Calculated properties

When the reaction SiHBr3* → SiHBr2* + Br* on W(110) is calculated with harmonic transition-state theory on RPBE//rev-vdW-DF2 (remark: it probably has a faster way to split), the lg(k_rev/s⁻¹) at 300 °C, site-normalised, unit coverages is -14.1 and the common logarithm of the reaction probability per molecule striking the surface from the gas at 300 °C is -8.2.